Formula & Symmetry & Case & Method & Calculated bandgap energy [eV] \\
\hline
(001)-oriented CuSbTe surface & Pnma, orthorhombic & 9.0 Å film & HSEsol & 0.00 \\
(11-20)-oriented VNbCSn surface & P-6m2, hexagonal & 7.9 Å film & HSE06 hybrid DFT & 0.00 \\
Sn4Ag & Ccce, orthorhombic & - & vdW-DF3-opt2 & 0.00 \\
Ba6RuPtPd8Au8 & P2 & - & HSE06 hybrid DFT & 0.00 \\